Computed values

We ran DFT (PBEsol) on intermetallic RuCoNi (Pmm2, orthorhombic) and found that its total magnetic moment per atom is 0.6 μ_B/atom.

We ran r²SCAN+SOC on yttrium palladium zinc germanide (YPdZnGe2) (I-4m2, tetragonal) and found that its DOS within ~0.4 eV of E_F is 0.207 states/eV per atom.